DFT results

Compound & Space group & System & Method & Calculated band-gap energy [eV] & expt. \\
\hline
trigonal BeZnTe$_{2}$ & #156 & -2.25% biaxial (0001) strain at constant perpendicular cell length & M05 & 3.20 & - \\
Ag2B & Pnnm & - & r²SCAN+SOC & 0.00 & - \\
AlN & F-43m & -3% uniaxial strain along [110] & r²SCAN+rVV10 & 3.67 & unstrained AlN (zincblende, F-43m): band gap 5.4 eV (298 K) \\
orthorhombic InAl$_{4}$SbAs$_{4}$ & #44 & - & optB88-vdW & 0.81 & - \\
MnRhSb & F-43m & - & PBEsol & 0.00 & - \\
hexagonal ScCuSi & #189 & - & HSEsol & 0.00 & - \\
RbMgH2F & P4/mmm & - & HSE06 & 3.80 & - \\
orthorhombic Y$_{2}$RhGe & #38 & lattice fixed to that of Y$_{2}$AuGe & PBEsol & 0.00 & - \\
orthorhombic LaCuO$_{2}$ & #51 & - & PBEsol0 & 2.17 & - \\
monoclinic Sr$_{2}$RuZnO$_{6}$ & #12 & - & PBEsol+DMFT & 0.00 & - \\
monoclinic Mg$_{6}$SSe$_{2}$Te$_{3}$ & #6 & - & HSE06 & 2.78 & - \\
rock-salt MgSe & #225 & - & M06-HF & 7.40 & MgSe (zincblende, F-43m): band gap 4.0 eV \\